First-principles data

According to mBEEF, MgPd2As (space group Cmcm) (remark: doubtful: it includes the strain energy of another functional's geometry) has a formation energy from the elements of -0.66 eV per atom.
At the HSE06+D3(BJ) level, GeSeTe (space group No. 12) (remark: doubtful: it includes the strain energy of another functional's geometry) shows a formation energy from the elements of -0.10 eV per atom.
According to r2SCAN meta-GGA, Ca3Ba3AsP5 (space group No. 146) has a formation energy from the elements of -1.26 eV per atom.
At the MACE-MPA-0 (machine-learned potential) level, TaNb3S8 (space group R-3m) (remark: doubtful: it includes the strain energy of another functional's geometry) shows a formation energy from the elements of -0.99 eV per atom.
At the DFT (PBEsol) level, K3Cs3H4F2 (space group No. 5) shows a formation energy from the elements of -1.01 eV per atom.
According to r2SCAN+rVV10, CrAlF6 (space group R-3) (remark: doubtful: it includes the strain energy of another functional's geometry) has a formation energy from the elements of -3.50 eV per atom.
According to PET-MAD-S 1.6 (machine-learned potential), Ga2Au2Y (space group No. 139) has a formation energy from the elements of -0.64 eV per atom.
At the r2SCAN meta-GGA level, CoNiCu2 (space group C2/m) shows a formation energy from the elements of 0.13 eV per atom.
According to SG4, VWTaC3 (space group P3m1) (remark: doubtful: it includes the strain energy of another functional's geometry) has a formation energy from the elements of -0.33 eV per atom.
At the HSE06 hybrid DFT level, Y5GaGe3 (space group Cm) shows a formation energy from the elements of -0.88 eV per atom.
At the r2SCAN+SOC level, Cu3Zr (space group No. 194) (remark: doubtful: it includes the strain energy of another functional's geometry) shows a formation energy from the elements of -0.08 eV per atom.
According to HSE06 hybrid DFT, Co2Pt3NiCuAu (space group P-1) (remark: doubtful: it includes the strain energy of another functional's geometry) has a formation energy from the elements of -0.22 eV per atom.
At the r2SCAN meta-GGA level, Y2Pd2Ga (space group P4/mbm) shows a formation energy from the elements of -0.87 eV per atom.
According to DFT-LDA, Sc6O3N2 (space group No. 12) (remark: doubtful: it includes the strain energy of another functional's geometry) has a formation energy from the elements of -2.79 eV per atom.
According to r2SCAN meta-GGA, Fe7Co (space group P-6m2) has a formation energy from the elements of 0.63 eV per atom.
According to DFT (PBEsol), PbMg2Ba2Ge (space group No. 74) has a formation energy from the elements of -0.54 eV per atom.
At the optPBE-vdW level, Pb6TeSe3Br4 (space group No. 1) (remark: doubtful: it includes the strain energy of another functional's geometry) shows a formation energy from the elements of -0.80 eV per atom.
At the AM05 level, Hf3Pd2In3 (space group P-62m) (remark: doubtful: it includes the strain energy of another functional's geometry) shows a formation energy from the elements of -0.47 eV per atom.
At the PET-OMAD-S (machine-learned potential) level, AlRh5Ti4 (space group No. 123) shows a formation energy from the elements of -0.83 eV per atom.
According to DFT (PBEsol), Pb2HfNbO6 (space group Fm-3m) has a formation energy from the elements of -2.35 eV per atom.
According to PET-OMat-S (machine-learned potential), CSi7 (space group No. 12) (remark: doubtful: a label or description may not fit the structure that was computed) has a formation energy from the elements of 0.84 eV per atom.
At the HSE06 hybrid DFT level, Sc6PtS2 (space group P-62m) shows a formation energy from the elements of -1.08 eV per atom.
According to r2SCAN meta-GGA, CuAlSeS (space group P-4) has a formation energy from the elements of -0.86 eV per atom.
At the r2SCAN+SOC level, Sn2GeSi (space group I212121) (remark: doubtful: it includes the strain energy of another functional's geometry) shows a formation energy from the elements of 0.09 eV per atom.